PBE0 gives the Zn-vacancy pair (Zn_Ga–V_O) in indium gallium zinc oxide InGaZnO4 (space group P2/m) (chemically ordered alloy) an association energy (> 0 is attractive) for Zn_Ga (q = -1) + V_O (q = +2) ⇌ (Zn_Ga-V_O) (q = +1) of 1.05 eV and an association energy (> 0 is attractive) for Zn_Ga (q = -1) + V_O (q = 0) ⇌ (Zn_Ga-V_O) (q = -1) of 0.23 eV. HSE06 gives B on C's site next to B on Si's site in 3C-SiC (space group F-43m) an association energy (> 0 is attractive) for p-type limit, EF = Ev of 1.63 eV, an association energy (> 0 is attractive) for EF = Ev + Eg/2 of 0.60 eV, an association energy (> 0 is attractive) for n-type limit, EF = Ec of -0.53 eV and an association energy (> 0 is attractive) for neutral defects of 1.76 eV. r2SCAN+rVV10 gives the (101) facet of silver cadmium indium selenide AgCd2InSe4 (space group I-42m) (outermost layer half a plane of Ag, subsurface Se, from the bulk band edges) a valence band maximum below the vacuum level of 5.76 eV. r2SCAN with HSE06 band edges gives a Sb-on-Ge substitution (Sb_Ge) in tetragonal CdCu2GeSe4 a number of unpaired spins in charge state +1 of 0.00 and a number of unpaired spins in charge state 0 of 1. HSE06 gives NiBrCl (space group Pmn21) a computed bandgap in the monolayer limit of 3.59 eV. HSE06 predicts that a Mg-on-Al substitution (Mg_Al) in indium aluminum arsenide In3AlAs4 (space group P-43m) has a (−/0) defect level above the top of the valence band of 0.04 eV and a (−/0) defect level below the bottom of the conduction band of 0.99 eV. r²SCAN predicts that the (131) surface of PrNiGe2 (space group Cmcm) (ending in Ni over Ge) has a γ_surf of 1.13 J/m^2. r2SCAN+U predicts that In2VO5 (space group Pna21) has a formation energy from the elements of -2.14 eV atom⁻¹. r2SCAN with HSE06 band edges predicts that interstitial H (H_i) in Ge2N6Sr5 (space group C2/c) (μi fixed by the host's decomposition phases) has a formation energy (EF = Eg/2) of 0.43 eV. r²SCAN gives the yttrium scandium oxide Y3ScO6 (space group Ia-3) a shortest Sc–O distance of 2.17 angstrom and a shortest Y–O distance of 2.25 angstrom. r2SCAN+rVV10 predicts that a GeIn4Sb2Te(001) slab (space group I-42m) (outermost layer half a plane of In, subsurface GeTe, from the bulk band edges) has a valence band maximum below the vacuum level of 4.55 eV. r2SCAN with HSE06 band edges gives a vacancy on the N sublattice (V_N) in beta-NaFeO2-type GeN2Zn (Wyck. 4a, frac. coords. 0.1 0.14 0.39) (remark: further charges may be stable) a (+/3+) defect level above the top of the valence band of 0.20 eV, a (+/3+) defect level below the bottom of the conduction band of 3.05 eV, a (0/+) defect level above the top of the valence band of 2.63 eV, a (0/+) defect level below the bottom of the conduction band of 0.62 eV, a (−/0) defect level above the top of the valence band of 3.07 eV and a (−/0) defect level below the bottom of the conduction band of 0.18 eV. HSE06 gives a vacancy on the Li sublattice (V_Li) in lithium niobium oxide Li3NbO4 (space group P2/c) (2f site at (0.5, 0.87, 0.25)) (remark: further charges may be stable) a (−/+) defect level above the top of the valence band of 0.94 eV and a (−/+) defect level below the bottom of the conduction band of 4.53 eV. r2SCAN+rVV10 predicts that F10Sb2Sr (space group Cc) has an E_hull of 9 meV atom⁻¹, an atomisation energy per atom of 4.21 eV atom⁻¹, a crystallographic density Dx of 4.57 g cm⁻³ and a heat of formation with spin-orbit effects included of -2.940 eV atom⁻¹. DD-RSH-CAM gives a vacancy on the O sublattice (V_O) in valentinite (O3Sb2) (direct coordinates 0.25 0.25 0.02, Wyckoff symbol 4c) (remark: further charges may be stable) a (0/2+) defect level above the top of the valence band of 2.50 eV and a (0/2+) defect level below the bottom of the conduction band of 1.35 eV. r²SCAN predicts that the (0001) facet of iron tin germanide Fe3SnGe (space group R-3m) (outermost layer half a plane of Sn, subsurface Fe3Ge) has a γ_surf of 1.14 J/m^2. HSE06 predicts that a Ge2O7Sr2Zn(110) slab (space group P-421m) (outermost layer GeO, subsurface 2 O, from the bulk band edges) has a valence band maximum below the vacuum level of 7.60 eV. r2SCAN with HSE06 band edges predicts that a vacancy on the S sublattice (V_S) in silver zinc indium sulfide AgZn2InS4 (space group I-42m) (under the most favorable growth conditions for the defect) has a formation energy at the VBM for charge state +2 of 0.30 eV, a formation energy at the VBM for charge state +1 of 1.28 eV, a formation energy at the VBM for charge state 0 of 1.86 eV, a formation energy at the VBM for charge state -1 of 4.33 eV and a formation energy at the VBM for charge state -2 of 6.77 eV. PBE0 predicts that the Ba-Ba pair (Ba_Hf–Ba_Hf) in monoclinic HfO2 (remark: Ba_Hf–Ba_Hf(-2) has rearranged away from the named sites) has a (2−/0) defect level above the top of the valence band of 2.26 eV and a (4−/2−) defect level above the top of the valence band of 2.46 eV. r2SCAN+rVV10 gives the (100) facet of indium selenide In4Se (space group I4/m) (outermost layer half a plane of Se, subsurface In) a work function of 4.31 eV. r2SCAN+U gives a neutral vacancy on the P sublattice (V_P) in BBiNi2O10P2 (space group P21/m) (phosphorus-rich environment) an energy of formation of 12.30 eV. r²SCAN predicts that an α-O7Si2Y2(01-1) slab (outermost layer O, subsurface YO, from the bulk band edges) has a valence band maximum below the vacuum level of 6.75 eV. r²SCAN gives Zn migration by the vacancy mechanism in BeO (space group P63mc) (wurtzite, on Be's site, paired with a vacancy of Be, charge -2) an energy barrier for migration within the (0 0 1) plane of 1.72 eV, an energy of the highest-lying transition state in which the impurity atom moves of 0.75 eV and an upper limit on E_mig for 3D diffusion of 1.77 eV. HSE06 predicts that Te on Si's site next to a vacancy of Si in diamond cubic Si (space group Fd-3m) (remark: the host may rearrange around v_Si(-2)) has an association energy (> 0 is attractive) for n-type limit, EF = Ec of 2.77 eV.